Calculated properties

When an In atom (bonded to 6 O; 3.24 Å from the defect) at an O vacancy (charge 0; the missing O was bonded to 3 In; nearest metals In at 1.7 Å, In at 1.8 Å, In at 2.2 Å, In at 3.2 Å and Ga at 3.6 Å) in amorphous 3:1:1 indium-gallium-zinc oxide is calculated with DFT-r2SCAN (remark: not checked against measurements; a learned potential made the glass; with the core hole its sign may differ), the initial-state In 1s core-level binding energy shift relative to the In average in the defect-free film is -0.12 eV and the In 1s BE shift (initial state only, same atom, defective minus pristine) is 0.01 eV. When the reaction Si2H6* → 2 SiH3* on Si-terminated Mo3Si(110) is calculated with rev-vdW-DF2 (remark: an earlier saddle may be higher), the stretched Si–Si distance of the dissociating bond in the transition state is 3.30 angstrom, the magnitude of the TS imaginary frequency with the slab atoms held fixed is 104 cm⁻¹, the net Bader charge of the adsorbate at the transition state is -0.41 e and the ZPE correction to the forward barrier is 0.00 eV. We ran r²SCAN+rVV10 on NO adsorbed on the α-cristobalite SiO2 (101) surface with 2.4 OSiMe3 nm⁻² and 2.4 OH nm⁻² (coverage 0.61 per nm², intact) (remark: not checked against measurements; one of several forms of this termination; at best metastable, as a reacted form is lower in r2SCAN+rVV10) and found that its adsorption energy (negative if bound) is -0.26 eV. When the formation of the Ta(NH2)3⁺/O⁻ ion pair in electron collisions with free TaO(NH2)3 molecules is calculated with r²SCAN-D4//ωB97X-D3(BJ) (remark: not checked against measurements), the thermochemical onset at 0 K is 12.49 eV. We ran DFT-PBEsol on the Hf adatom on Al-terminated D022 Al3Hf(001) (top atoms shifted to the lowest form found in the cut's own cell) (remark: the same calculation in r2SCAN missed its lab check on pure metals' adatoms; its lowest form is Hf on Al's site plus Al adatom) and found that its hopping barrier is 2.39 eV, its diffusion activation energy Q = E_f + E_m, stoichiometric crystal at 300 °C is 3.43 eV and its saddle-point energy relative to the unreconstructed defect is 1.14 eV. We ran DFT-r2SCAN on missing oxygen atom in amorphous In-Ga oxide with an In-to-Ga atomic ratio of 3:1 (180-atom sample no. 5) (remark: a learned potential made the glass; not checked against measurements; the RPA puts such levels lower in energy; corrected for the glass's own relaxation; the neutral vacancy may ionise in a larger cell) and found that its (+2/0) charge transition level below the conduction band minimum, between the most stable site of each charge state is -0.74 eV. When amorphous In2O3 is calculated with DFT-r2SCAN (remark: a learned potential made the glass; not checked against measurements), the average electron effective mass is 0.190 mₑ. We ran r²SCAN+rVV10 on a free-standing (11-20) film of 10 cation layers cut from wurtzite (P63mc) GaN (with 4 H2O taken up on each face per 29 Å² cell) (remark: not checked against measurements) and found that its average Bader charge per cation in cation layer 1 from each surface, both sides averaged is 1.82 e, its average Bader charge per cation in cation layer 2 from each surface, both sides averaged is 1.70 e, its average Bader charge per cation in cation layer 3 from each surface, both sides averaged is 1.63 e, its average Bader charge per cation in cation layer 4 from each surface, both sides averaged is 1.62 e and its average Bader charge per cation in cation layer 5 from each surface, both sides averaged is 1.62 e. We ran r²SCAN+rVV10 on an unsupported (001) nanosheet comprising 6 cationic layers of orthorhombic Pca21-HfO2 (polar axis c, with 1 × (Cl⁻ added on the positive face and H⁺ added on the negative face) per 26 Å² cell) (remark: not checked against measurements) and found that its mean d(M–O_2c) at the P⁻ surface is 2.00 angstrom, its average partial charge (Bader) of O with cation coordination number 2 at the negative polar surface is -1.25 e, its mean d(M–O_3c) at the P⁻ surface is 2.16 angstrom, its average partial charge (Bader) of O with cation coordination number 3 at the negative polar surface is -1.35 e, its average cation–OH bond length for 2-fold coordinated OH on the negative polar surface is 2.16 angstrom and its mean atoms-in-molecules (AIM) charge of OH shared by 2 cations on the negatively poled face is -0.67 e. When N_ad on Ni(111) is calculated with rev-vdW-DF2 (remark: this method missed its lab check), the formation energy (reference species: NH3(g), H2(g)) is 0.58 eV. When the reaction N(surface) + 3 HCl(g) → 3 Cl(surface) + NH3(g) on rearranged form of bare β-Si3N4(0001), after replacing 2.0 N per nm² by 3 Cl each (1.50 nm² cell) is calculated with r²SCAN+rVV10 (remark: not checked against measurements; a rebuilt layer, which a real surface needn't reach; its edge-sharing tetrahedra may be unusually reactive), the average reaction energy from zero to this coverage is -7.60 eV and the average reaction energy from 1.3 per nm² to this coverage is -8.01 eV. We ran r²SCAN + T-matrix and Boltzmann transport on a manganese-on-magnesium substitution in cubic MgO (magnesia) (space group Fm-3m) (charge +2, 3 unpaired electrons, no free-carrier scattering, 1e20 defects/cm³) (remark: this method missed its lab check on dopants that give free carriers; the defect's scattering is probably a little low; leaves out scattering by the defect's spin or reorientation) and found that its defect contribution to the mean phonon scattering rate at 2 THz is 0.21 ns⁻¹, its defect contribution to the mean phonon scattering rate at 3 THz is 1.1 ns⁻¹, its defect contribution to the mean phonon scattering rate at 4 THz is 4.9 ns⁻¹, its defect contribution to the mean phonon scattering rate at 6 THz is 76 ns⁻¹, its defect contribution to the mean phonon scattering rate at 8 THz is 98 ns⁻¹ and its defect contribution to the mean phonon scattering rate at 12 THz is 140 ns⁻¹. We ran rev-vdW-DF2 on an ordered monolayer of the alcohol C4H10O (R-OH → RO* + H*, R = butyl, H* on a surface anion) on bare (0001) surface of α-Al2O3 (2.56 molecules per nm², 1 per cell) (remark: this kind of calculation missed its lab check) and found that its film thickness from the topmost atom of the uncoated substrate to the topmost atom of the monolayer, ignoring hydrogen is 3.4 angstrom. When the gas-phase dissociative electron attachment e⁻ + SnMe(vinyl) → SnMe + C2H3⁻ is calculated with ωB97M-V//ωB97X-D3(BJ) (remark: not checked against measurements), the thermochemical onset at 0 K is 2.08 eV. When the reaction O-H* + GeCl4 → O-GeCl3* + HCl on amorphous Si2N2O substrate exposing 1.7 NH2, 3.4 OH and 3.4 NH sites per square nanometer (1.18 nm² cell) is calculated with rev-vdW-DF2//r²SCAN+rVV10 (remark: r2SCAN+rVV10 missed its lab check on barriers; includes a surface proton's move; its edge-sharing tetrahedra may be unusually reactive; one patch of a glass that a learned potential made; the slab has a lower form), the energy barrier with respect to the adsorbed state is 0.72 eV. We ran DFT-HSE06 on a magnesium-on-tin substitution in rutile stannic oxide (space group P42/mnm) (charge +1, spin 3/2, about Cs symmetry, nucleus: Mg with 6 O at 1.96 to 2.22 Å, part of the defect, 2.18 Å from the atom with the most spin) (remark: a lower, rearranged state exists; the ground state is unsure) and found that its C_Q(²⁵Mg) is 8.15 MHz, its electric field gradient asymmetry parameter is 0.15, its Voronoi atomic spin population ρ is -0.011 electrons, its s contribution to the site's PAW-sphere spin magnetisation is -0.002 electrons, its local p-channel spin population (PAW-sphere projection) is -0.003 electrons and its N_d↑ − N_d↓ in the atom's PAW sphere is -0.001 electrons.